compound & space group & functional & ΔH$_{f}$ [eV atom⁻¹] \\
\hline
Sr2SnO3Se & Ama2 & r²SCAN+rVV10 & -2.3 \\